Simulation summary

Task: estimate the r2SCAN+U result for rhombohedral FeF3 (space group No. 155).
Answer: in-plane strain for the best match to the Ni(111) substrate without symmetry breaking 0.2 %, minimal coincident interface area (MCIA) with Ni(111) at 2% tolerance 21 Å² and lattice mismatch strain with Ni(111) at the best simple match 0.2 %

Q: What does r2SCAN+U give for rhombohedral MoCr3O6 (space group No. 148)?
A: The in-plane strain for the best match to the Ni(111) substrate without symmetry breaking is 2.0 %, the minimal coincident interface area (MCIA) with Ni(111) at 2% tolerance is 68 Å², the in-plane strain for the best simple symmetry-conserving match to the nickel (111) substrate is 2.0 % and the lattice mismatch strain with Ni(111) at the best simple match is 2.0 %.